## tetragonal Ag2CuTaTe4 [P-42m, #111]
r²SCAN results
ε_elec from r2SCAN: 6.99

## tetragonal ScGeS [P4/nmm, #129]
r²SCAN results
shear modulus: 56 GPa
modulus of elasticity in tension: 140 GPa

## tetragonal Mg4ZnS5 [I4/m, #87], (310) slab
r²SCAN results
specific surface energy: 0.45 J/m2

## monoclinic LiBeAl3Si33C36 [Cm, #8]
r²SCAN results
atomic volume: 10.3 Å^3/atom